Simulation summary

Hg₃CdTe₄ (space group P4̄3m), I in an interstitial position by r2SCAN+rVV10 (remark: with the framework broken) -> E_bind (single I interstitial) -1.42 eV